DFT results

* tetragonal CsAgOsO₄ (I4̄), on the lattice of CsNaOsO4: DD-RSH-CAM calculated band gap 3.8 eV
* tetragonal TaAl₄ (I4/m): HSE06 calculated band gap 0.0 eV
* zinc blende ZnTe: evGW0@r²SCAN calculated band gap 2.5 eV; vs lab value: band gap = 2.2 eV (sphalerite)
* cubic Mo₃In (Pm3̄n): r²SCAN mean density of states in a window of roughly ±0.2 eV centred on EF 0.511 states/eV per atom, modulus of rigidity (Hill average) 99.43 GPa, VRH-averaged elastic modulus E 259.7 GPa, elastic constant C11 404.1 GPa, elastic constant C12 132.7 GPa, elastic constant C44 80.59 GPa